{"compound": "MnWN₂", "space_group": "P6₃/mmc, no. 194", "method": "r²SCAN", "remark": "doubtful", "degree of spin polarisation around EF [%]": -6.60, "G_Hill [GPa]": 124.9, "isotropic Young's modulus in the Voigt–Reuss–Hill (VRH) scheme [GPa]": 324.1, "second-order elastic constant C11 [GPa]": 537.9, "second-order elastic constant C12 [GPa]": 169.3, "second-order elastic constant C13 [GPa]": 109.6}
{"compound": "KBrF₆ (potassium hexafluorobromate)", "space_group": "R3̄m, no. 166", "method": "PBEsol", "calculated minimum direct band gap [eV]": 3.808}
{"compound": "Mg4AuCu2Al", "space_group": "C2/m", "method": "PBEsol", "volume per atom [Å3/atom]": 17}
{"compound": "coesite (silica)", "space_group": "C2/c, no. 15", "system": "+2% biaxial strain in the (100) plane", "method": "mBJ", "electron effective mass [m0]": 0.53, "measured": "SiO2 (amorphous): electron mass = 0.5 m_e (film, tunnelling effective mass, thermally grown thin oxide, Fowler-Nordheim tunnelling)"}